Q: What does CCSD(T)//ωB97X-D3(BJ) give for dissociative ionization of gaseous FeI(CO)3 into Fe(CO)3 + I⁺ + 2 e⁻ by electron impact (remark: not checked against measurements; some of this molecule's thresholds have a large triples correction; includes a large, rough spin-orbit shift; a ground state's spin is unsure; spin-contaminated)?
A: The thermodynamic threshold (T = 0 K) is 12.80 eV.

Task: estimate the transition-state theory on r2SCAN+rVV10 result for the reaction H2Se(g) → SeH* + H* (dissociative adsorption; SeH goes to the Ga atom and H to the P atom) at two bonded surface atoms (bare Ga and bare P) on pristine (110) facet of GaP (1.25 nm² surface cell) (remark: this method missed its lab check on barriers).
Answer: log10 of the reaction rate per free site (s⁻¹) from the gas phase at 1 Torr and 400 °C 4.4, log10 of the reaction rate per free site (s⁻¹) from the gas phase at 1 Torr and 550 °C 4.1, log10 of the reaction rate per free site (s⁻¹) from the gas phase at 1 Torr and 700 °C 3.9, log10 surface reaction rate constant (s⁻¹, from the adsorbed state, 400 °C) 8.4, log10 surface reaction rate constant (s⁻¹, from the adsorbed state, 550 °C) 9.3 and log10 surface reaction rate constant (s⁻¹, from the adsorbed state, 700 °C) 10.0

Q: What does r2SCAN-D4/SMD//B3LYP-D4 give for the aqueous cleavage of the Hf-O bond of Hf(OH)3-OSi(OH)3 (a cluster model of a silicate of Hf) by HF (3 further explicit waters, etchant at 1 mol/L, a path on which the metal first binds the new group) (remark: this method missed its lab check; the metal has fewer neighbors than in many solids, so may react far more easily than its film; the metal may hold too few waters; ωB97M-V's barriers on metals are below measured ones; forms with a further bridge, which can be much lower, were left out)?
A: The log10(k_Eyring/s⁻¹) per bond at 25 °C with 1 mol/L etchant is 3.3.

Q: What does optB88-vdW//rev-vdW-DF2 give for the reaction Ru(PhEt)(chd)* → Ru(PhEt)* + chd* on Ru(0001) precovered with 7.5 O per nm² (1.59 nm² cell, PhEt: ethylbenzene, chd: 1,3-cyclohexadiene) (remark: the same calculation in rev-vdW-DF2 missed its lab check on clean surfaces' barriers; the path may rise further; any barrier to entering the layer is left out; only an estimate, as no saddle converged)?
A: The transition-state level on the energy profile, with the gas-phase reactant as zero is -0.42 eV.

Task: estimate the HSE06 on r2SCAN geometries result for Si3Ge (P-4m2) with Sb on 1.04% of the Si sites (3.8×10²⁰ cm⁻³) (ordered alloy, periodic array of neutral dopants, site beside 2 Si and 2 Ge, at the undoped r2SCAN lattice, site symmetry mm2, no spin-orbit coupling) (remark: not checked against measurements; another form is close in energy, and other methods may prefer it).
Answer: height of the Fermi level above the conduction band bottom for rigid-band doping of the pure crystal to the same free-electron density 0.297 eV and Fermi-level DOS of the undoped crystal in the rigid-band approximation (RBA) at the same electron density n 3e+21 per eV per cm³

Task: estimate the HSE06 ΔSCF on r2SCAN+rVV10 geometries result for a Cl atom (bonded to Zr) of intact adsorbed ZrCl4 on HfO2(001) (monoclinic, clean surface) (θ = 0.95 nm⁻²) (remark: its lab check passed, but had no case like this; the surface is metastable, as it has a lower form; partly dissociated, with a bond stretched by over 18%; a bond of the surface opens).
Answer: Cl 2p3/2 BE (vs. E_vac of the adsorbate-free surface, one-point calibration to experiment) 203.73 eV

Task: estimate the HSE result for interstitial H near the interface of amorphous Y2O3 on amorphous SiO2 (3.9 Å into the amorphous SiO2 from interface 1, bonded to 1 O at charge +1, bonded to 1 Si at charge -1) (remark: one site in one model; a metastable level; this method missed its lab check).
Answer: E(+1/0) − EV, with EV of amorphous Y2O3 3.83 eV, Ec − E(+1/0), amorphous Y2O3 1.33 eV, E(+1/0) − EV, with EV of amorphous SiO2 5.25 eV and Ec − E(+1/0), amorphous SiO2 2.22 eV

Q: What does HSE06 on r2SCAN+rVV10 geometries give for Sc- and Mo-codoped o-ZrO2 (Pca2₁), Sc at 6.25% and Mo at 3.12% of the cation sublattice (no applied stress, one quasirandom Zr29Sc2MoO64 supercell, lowest-energy route found for polarity inversion of 32 f.u., path unconstrained)?
A: The theoretical energy band gap (at the transition state) is 3.68 eV.

Task: estimate the RPBE//r2SCAN+rVV10 result for the ligand transfer Cl* + Hhfac → hfac* + HCl, which hands hfac to a top Cu atom (originally bonded to 3 Cl) on CuCl(110) slab (surface unit cell of 1.60 nm²) (remark: not checked against measurements; the product has a lower form; the whole slab distorted, so it may not be the real surface).
Answer: reaction energy at infinite separation of both reactants and products 1.60 eV

Q: What does transition-state theory with Eckart tunneling on ωB97M-V//ωB97X-D3(BJ) give for the gas-phase abstraction Cu(acac)2 + Cl → Cu(CH3C(O)CHC(CH2)O)(acac) + HCl (acac: acetylacetonate) (remark: not checked against measurements)?
A: The log₁₀ reaction probability per collision (100 °C, high-pressure limit) is -1.3, the log₁₀ reaction probability per collision (200 °C, high-pressure limit) is -1.5, the log₁₀ reaction probability per collision (300 °C, high-pressure limit) is -1.6 and the log₁₀ reaction probability per collision (400 °C, high-pressure limit) is -1.7.

Q: What does HSE06 ΔSCF on r2SCAN+rVV10 geometries give for a surface Ti atom (bonded to 5 O, and to N of the adsorbate; 0.7 Å below the adsorbate-free surface's top heavy atom) beside the adsorbed product of the step Hf(NMe2)3* → Hf(NMe2)2* + NMe2* (earlier: Hf(NMe2)4 dissociates at its bond to NMe2) on bare anatase TiO2(101) (coverage 0.86 per nm²) (remark: its lab check passed, but had no case like this; its calibration, in a metal, may not carry over; the product may have lower forms; less sure, as electrons probably drifted into a level that the hole pulls down; less sure for a transition metal in a compound)?
A: The Ti 2p3/2 BE (vs. E_vac of the adsorbate-free surface, one-point calibration to experiment) is 463.12 eV.

Task: estimate the rev-vdW-DF2 result for the sublimation Ga3(CH2SiMe3)6(N3)3(s) → Ga3(CH2SiMe3)6(N3)3(g) (CH2SiMe3 has SMILES C[Si](C)(C)[CH2-]) (molecular solid crystallizing in P-1, primitive cell containing 2 formula units) (remark: this method missed its lab check on differences between like compounds; this functional's sublimation energies depend on the pseudopotentials).
Answer: electronic sublimation energy (no vibrational corrections) 181.6 kJ/mol, enthalpy of sublimation at 298 K, estimated as the static sublimation energy minus 2RT 176.7 kJ/mol, rigid-molecule static sublimation energy (in-crystal molecular geometry) 193.1 kJ/mol and energy change upon gas-phase geometry optimization of a molecule extracted from the crystal -11.5 kJ/mol

Task: estimate the RPBE//rev-vdW-DF2 result for the reaction Ir(cod)(Cp)* + O* → Ir(Cp)* + cyclo[CH(O)CH2CH2CHCHCH2CH2CH]* on Ir(211) (cod: 1,5-cyclooctadiene) (remark: an adsorbate's ring lies on the surface, and has nearly left its metal; the saddle is only one stage's, and another may be higher; the barrier may be far too high, as the path may not begin at the reactant's lowest pose; DFT didn't follow the whole path).
Answer: activation barrier from reactants adsorbed at infinite separation 3.72 eV

Task: estimate the RPBE//rev-vdW-DF2 result for Si3H8* → SiH3SiH2SiH2* + H* on the Si-terminated CoSi2(111) surface with 1.3 iPr-amd/nm² preadsorbed (1.49 nm² cell, iPr-amd: N,N'-diisopropylacetamidinate) (remark: the clean surface's cell may differ in width; the clean surface's value is doubtful).
Answer: ETS(covered) − ETS(clean), both relative to the gas phase 1.19 eV

Q: What does rev-vdW-DF2//r2SCAN+rVV10 give for MeOH adsorbed on GaAs(110), with one OH on each top Ga and one H on each top As (molecular adsorption, coverage 0.74 nm⁻²) (remark: not checked against measurements; the surface is metastable, as it has a lower form)?
A: The binding energy to the surface (negative if bound) is -0.74 eV.

Q: What does r²SCAN give for an In atom (bonded to 6 O; to 5 O without the defect; 2.68 Å from the defect) at interstitial H (charge -1; as a hydroxyl; nearest metals Zn at 2.4 Å, In at 2.6 Å, Ga at 2.6 Å, In at 2.7 Å and In at 2.9 Å) in amorphous In-Ga-Zn-O (In:Ga:Zn = 3:1:1) (remark: such values missed their lab check, which had only other elements; a learned potential made the glass; metals trap two of the electrons, and in HSE06 such forms are almost never as stable as charge +1; includes a lasting rearrangement of the glass; the sign means little, as η is near 1)?
A: The ¹¹⁵In NQCC (C_Q) is -132 MHz and the η (EFG) is 0.91.

Task: estimate the r2SCAN+rVV10 result for a shorted capacitor of polar (Pca21) HfO2 (001) between W(110) electrodes (8 cation planes thick, bcc W strained to fit the film, abrupt single-domain model, polarization counted from cubic fluorite, with 1 O added for each outermost cation at its top interface, polarized toward the top interface) (remark: not checked against measurements; includes any change in the interface's reconstruction).
Answer: O insertion energy at the stoichiometric interface (μO from O2 at 0 K, no correction applied) -4.13 eV per O added

Q: What does HSE give for the complex formed by a N dopant on an O site and an Ag dopant on a Zn site in wurtzite OZn (No. 186) (charge 0, spin 1, about C1 symmetry, nucleus: N with 3 Zn at 1.97 to 2.08 Å and 1 Ag at 2.02 Å, part of the defect and with the most spin) (remark: the ground state is unsure)?
A: The atomic p spin population ρp (PAW sphere) is 0.713 electrons.

Q: What does harmonic transition-state theory on r2SCAN+rVV10//rev-vdW-DF2 give for the bond-breaking step SiClCH3* → CH3* + SiCl* on C54-TiSi2(131) (a < b < c) terminated in Si/Ti (remark: the same calculation in rev-vdW-DF2 missed its lab check on barriers)?
A: The log10 of the forward rate coefficient in s⁻¹ at 200 °C is -3.1, the log10 of the forward rate coefficient in s⁻¹ at 300 °C is -0.5, the log10 of the forward rate coefficient in s⁻¹ at 400 °C is 1.4 and the log10 of the reverse rate constant in s⁻¹ at 300 °C, per site at unit coverages is -0.1.

Q: What does r²SCAN give for the complex formed by the Fe interstitial and a substitutional In atom in Si-I (total magnetic moment 4 μB for q = +1 and 3 μB for q = 0) (remark: one charge would lose its carrier to a band)?
A: The mass-weighted atomic displacement between the relaxed +1 and 0 charge states is 1.16 amu^½ Å and the maximum atomic displacement between charge states +1 and 0 is 0.08 Å.

Task: estimate the HISS result for N on O's site near the interface of amorphous Al2O3 on amorphous InGa3Zn2O8 (1.1 Å into the amorphous InGa3Zn2O8 from interface 1, at a site bonded to 2 Ga + 1 In, Fermi level at the VBM of amorphous InGa3Zn2O8, against N2 molecules and O2 molecules) (remark: one site in one model; not checked against measurements).
Answer: E_f (q = 0) 4.34 eV and E_f (q = -1) 6.68 eV

Q: What does rev-vdW-DF2 give for an ordered monolayer of the thiol C12H10S (R-SH → RS* + ½ H2, R = biphenyl-4-yl) on bare Al(111) surface (4.84 molecules per square nanometre, with 2 in the computational cell) (remark: this kind of calculation missed its lab check; such changes were mostly too negative; a thicker slab binds a little more weakly)?
A: The coating-induced work function change is -0.73 eV.

Task: estimate the r2SCAN+rVV10 result for an anatase TiO2 supercell of 16 formula units with 1 La and 1 P substituting for Ti (lowest in energy of the arrangements tried, cell shape and volume relaxed, space group P1) (remark: not checked against measurements).
Answer: effective number of nearest neighbors around La 5.4, largest lanthanum shift from the ideal position 0.27 Å, average P bond length 1.549 Å, length of the shortest bond to any phosphorus atom 1.527 Å, effective number of nearest neighbors around P 4 and largest phosphorus shift from the ideal position 0.50 Å

Task: estimate the r2SCAN+rVV10//rev-vdW-DF2 result for the dissociation of adsorbed CHOH into adsorbed COH and H on the Hf/N-terminated HfN(100) surface (remark: not checked against measurements).
Answer: reaction energy with each species adsorbed separately 0.26 eV

Q: What does HSE give for the complex formed by a F dopant on an O site and a B dopant on a Si site in sinoite (N2OSi2) (q = -1, S = 1/2, approximately C1 symmetry) (remark: this charge is never the stable one)?
A: The combined contribution of all boron atoms to the net spin magnetisation is 0.02 electrons, the combined contribution of all fluorine atoms to the net spin magnetisation is 0.12 electrons, the combined contribution of all nitrogen atoms to the net spin magnetisation is 0.22 electrons, the combined contribution of all oxygen atoms to the net spin magnetisation is 0.04 electrons and the combined contribution of all silicon atoms to the net spin magnetisation is 0.60 electrons.

Task: estimate the r²SCAN result for the complex formed by a missing Sc atom and a N dopant on an O site in cubic O3Sc2 (charge -3, C1 symmetry, local vibrational mode: the only one found about its light atoms, mainly a stretch of Sc-N) (remark: the defect has a further local mode, which wasn't calculated; may lie within the host's longitudinal optical band).
Answer: fraction of the mode's kinetic energy localized on the defect's N atom 0.30, modal KE fraction (nearby O, higher value of 2) 0.07, normalised kinetic energy distribution (KED) weight of the O atom contributing less to the mode out of 2 nearby 0.07, kinetic energy fraction of the mode localized on a Sc neighbor at 2.06 Å from the defect N 0.04 and angle of the mode eigenvector to a ⟨111⟩ axis at the defect's nitrogen atom 25 deg

Q: What does HSE06-D3(BJ)//r2SCAN+rVV10 give for the etch step (*Ge)2GeBr2 → the surface without it + GeBr2(g) (GeBr2 leaving; once the site has reacted with 1 HBr) on Br/Ge(111) at a coverage of one Br on every top-layer Ge atom (1.25 nm² supercell) (remark: includes the strain of a crowded layer; its k-points omit Γ, so the gap may be too wide)?
A: The theoretical band gap of the thin slab before the reaction step, including surface states is 1.69 eV, the HOMO level of the slab before the etch step (E_vac = 0) is -6.08 eV, the energy of the lowest unoccupied state of the initial slab, referenced to vacuum is -4.39 eV and the theoretical Eg of the thin slab at the TS, surface states included is 0.51 eV.

Task: estimate the TASK on r2SCAN geometries result for substitutionally W-doped MgZnO2 (Pmc21, 12.5% of Zn sites, 2.6×10²¹ cm⁻³) (ordered alloy, periodic neutral dopants, undoped r2SCAN lattice, site symmetry m, no SOC) (remark: not checked against measurements; the host is distorted throughout the cell; another form is close in energy, and other methods may prefer it; the valence band edge is ill-defined).
Answer: band center of the minority-spin W d impurity band in the conduction band relative to E_VBM 5.71 eV, bottom of the minority-spin W d level in the conduction band above the valence band edge 4.93 eV, top of the minority-spin-channel W d band inside the conduction band, referenced to the VBM 6.22 eV, occupied fraction of the W d-derived minority-spin level inside the conduction band 0.0 % and W-projected weight of the minority-spin W d level within the conduction band 63 %

Q: What does rev-vdW-DF2//r2SCAN+rVV10 give for the reaction N-H* + Ga(NMe2)3 → N-Ga(NMe2)2* + HNMe2 (first ligand exchange) on β-Si3N4(0001) slab with 6.0 NH2 and 6.0 NH surface sites per nm² (1.50 nm² surface cell) (remark: not checked against measurements)?
A: The energy change on reactant adsorption (adsorbed minus separated) is -0.99 eV, the energy of reaction ΔEr (reactants and products both separated) is -0.37 eV, the overall reaction energy at the most favourable site found (isolated reactants → isolated products) is -0.66 eV, the reaction energy from isolated reactants to adsorbed products (before desorption) is -1.41 eV and the energy required to desorb the gaseous product is 1.05 eV.

Task: estimate the r²SCAN result for cleavage on the (210) plane of Mo (Im-3m) (cut between atomic planes 0.70 Å apart).
Answer: broken-bond density 63.0 per nm² and elastic stiffness C′_33 (x′_3 along the plane normal) 448 GPa

Q: What does r²SCAN give for an O atom (bonded to 2 In and 1 Ga; 2.94 Å from the defect) at an O vacancy holding one H (charge +1; as H on metal; the missing O was bonded to 2 In and 2 Ga; nearest metals Ga at 1.9 Å, Ga at 2.4 Å, In at 2.4 Å, In at 2.8 Å and In at 3.4 Å) in amorphous In-Ga-Zn-O (In:Ga:Zn = 2:3:1) (remark: such values missed their lab check; a learned potential made the glass)?
A: The ¹⁷O quadrupole coupling C_Q (eQV_zz/h) is 5.01 MHz and the η (EFG) is 0.11.

Q: What does harmonic transition-state theory on RPBE//rev-vdW-DF2 give for Cl elimination from adsorbed Si2Cl6 to adsorbed SiCl2SiCl3 on Si-terminated IrSi(011) (lattice axes b < a < c) carrying 10.2 P/nm² (1.57 nm² surface supercell) (remark: the saddle has no imaginary mode on a rigid slab; DFT didn't follow the whole path)?
A: The log10 of the reaction probability per gas-surface collision at 300 °C is -19.1.